First-principles data

AFQMC on cohesion (against r²SCAN) gives hexagonal NaGeN (P6$_3$mc, #186) a cohesive energy correction ΔE$_{coh}$ from AFQMC of 0.07 eV/atom. r²SCAN predicts that triclinic PbCuF$_6$ (P$\bar{1}$, #2) has an enthalpy of formation of -1.99 eV/atom. r²SCAN predicts that the (01-1) surface of Mn2Al13 (P-1) has a workfunction of 4.18 eV. r²SCAN predicts that rhombohedral Lu$_2$Co$_3$Al (R$\bar{3}$m, #166) has a density of 9.75 g/cm^3, an E$_{hull}$ (compound itself excluded from the hull) of 15 meV/atom, an E$_{coh}$ of 4.71 eV/atom and a density of states at the Fermi energy of 0.67 per eV per atom. r²SCAN predicts that O3-NaTiO$_2$ (R$\bar{3}$m, #166) (remark: the magnetic order is undecided) has a largest local moment of 0.67 μ_B, a μ$_{0M}$ of 0.00 T, an abs(P(E$_F$)) of 0.00 % and an energy of the lowest non-ferromagnetic order relative to the ferromagnetic state of -2 meV per magnetic atom. HSE predicts that triclinic SeS$_7$ (P1, #1) has a calculated E$_g$ of 2.59 eV. r²SCAN gives SrAg2S2 (P-3m1) an enthalpy of formation of -1.06 eV/atom. r²SCAN predicts that monoclinic MgTeO$_4$ (P2/c, #13) has a density of 5.43 g/cm^3, an E$_{hull}$ (compound itself excluded from the hull) of -54 meV/atom and an E$_{coh}$ of 4.33 eV/atom. r²SCAN predicts that cubic ScNi$_4$Au (F$\bar{4}$3m, #216) has a density of 10.24 g/cm^3, an E$_{hull}$ (compound itself excluded from the hull) of -16 meV/atom, an E$_{coh}$ of 4.70 eV/atom and a density of states at the Fermi energy of 0.84 per eV per atom. r²SCAN predicts that the (100) surface plane of tetragonal Rh$_2$CoSn (I4/mmm, #139) has a workfunction of 4.57 eV. r²SCAN gives the (110) surface plane of L10 MnPd (P4/mmm, #123) a workfunction of 4.11 eV. r²SCAN+U gives AgVO2(TeO3) (Pbcm) an enthalpy of formation of -1.51 eV/atom. r²SCAN predicts that the (0001) surface of Mn6Fe7 (R-3m) has a surface energy per unit area of 2.11 J/m2. r²SCAN+rVV10 predicts that PrInTe2 (R-3m) (remark: 4f moments left out) has a total magnetic moment per atom of 0.00 μ_B/atom. r²SCAN predicts that the (110) surface of MnCu4Sn (F-43m) has a surface energy per unit area of 1.41 J/m2. revTPSS gives tetragonal TiV$_3$ (P4/nmm, #129) a mean atomic volume of 14.0 A^3/atom.